Computed values

orthorhombic Cl6STl2 in No. 71, on the lattice of K2SCl6 by r²SCAN -> avg. NN distance rNN 2.578 angstrom, mean bond length between the Tl site and its 12 nearest neighbours 3.449 angstrom
trigonal Al2As3B in No. 156, +1% uniaxial strain along [0001], other dimensions held by r²SCAN -> avg. NN distance rNN 2.277 angstrom, min. B–1NN distance 2.089 angstrom, longest center-to-vertex distance in the B coordination polyhedron 2.300 angstrom
Ga3SbN3As in P3m1, on the lattice of Ga3AlN3As by r²SCAN -> avg. NN distance rNN 1.967 angstrom, mean bond length between the Sb site and its 3 nearest neighbours 2.145 angstrom
rock-salt calcium telluride, -3.6% biaxial strain in the (001) plane, other dimensions held by PBEsol -> avg. NN distance rNN 3.036 angstrom, min. Te–1NN distance 3.036 angstrom, longest center-to-vertex distance in the Te coordination polyhedron 3.150 angstrom
tetragonal Ag4Te4Ti in No. 121, -4.5% biaxial strain in the (110) plane, other dimensions held by r²SCAN -> avg. NN distance rNN 2.669 angstrom, min. Te–1NN distance 2.638 angstrom, longest center-to-vertex distance in the Te coordination polyhedron 2.742 angstrom
rhombohedral MnNb3Ta2 in No. 166 by r²SCAN -> avg. NN distance rNN 2.695 angstrom, unit-cell parameter a 5.442 angstrom, c 12.09 angstrom, mean bond length between the Nb site and its 6 nearest neighbours 2.665 angstrom
trigonal Ga2GeSb2Te7 in No. 164, on the lattice of Sc2GeSb2Te7 by r2SCAN+rVV10 -> avg. NN distance rNN 2.911 angstrom, mean bond length between the Ga site and its 6 nearest neighbours 2.931 angstrom
tetragonal CoSc2 in No. 140, on the lattice of Nb2Co by r²SCAN -> avg. NN distance rNN 2.553 angstrom, mean bond length between the Sc site and its 15 nearest neighbours 2.979 angstrom
rhombohedral GaInO6SnSr in No. 146, on the lattice of SrAlInSnO6 by r²SCAN -> avg. NN distance rNN 2.037 angstrom, mean bond length between the Ga site and its 6 nearest neighbours 2.001 angstrom
BeMgCd2Te4 in P-42m, +1.6% biaxial strain in the (001) plane, other dimensions held by r²SCAN -> avg. NN distance rNN 2.647 angstrom, min. Te–1NN distance 2.527 angstrom, longest center-to-vertex distance in the Te coordination polyhedron 2.858 angstrom
AgIn2PSe2 in I-4m2, +1% biaxial strain in the (001) plane, other dimensions held by HSE06 -> avg. NN distance rNN 2.610 angstrom, min. P–1NN distance 2.572 angstrom, longest center-to-vertex distance in the P coordination polyhedron 2.572 angstrom
Co2Si in Fm-3m, +2% biaxial strain in the (001) plane, other dimensions held by r²SCAN -> avg. NN distance rNN 2.293 angstrom, min. Si–1NN distance 2.293 angstrom, longest center-to-vertex distance in the Si coordination polyhedron 2.293 angstrom
tetragonal CeCoGe3 in No. 107, +1% uniaxial strain along [100], other dimensions held by r²SCAN -> avg. NN distance rNN 2.459 angstrom, min. Ce–1NN distance 3.102 angstrom, longest center-to-vertex distance in the Ce coordination polyhedron 3.484 angstrom
tetragonal LiGaS2 (lithium thiogallate) in No. 122, on the lattice of LiInS2 by r²SCAN -> avg. NN distance rNN 2.403 angstrom, mean bond length between the Ga site and its 4 nearest neighbours 2.344 angstrom
trigonal MgP2O6 (magnesium metaphosphate) in No. 162, on the lattice of MgAs2O6 by HSE06 -> avg. NN distance rNN 1.812 angstrom, mean bond length between the P site and its 6 nearest neighbours 1.757 angstrom
tetragonal PtSeSr2 in No. 123 by r²SCAN -> avg. NN distance rNN 3.105 angstrom, unit-cell parameter a 4.391 angstrom, c 6.215 angstrom, mean bond length between the Sr site and its 6 nearest neighbours 3.106 angstrom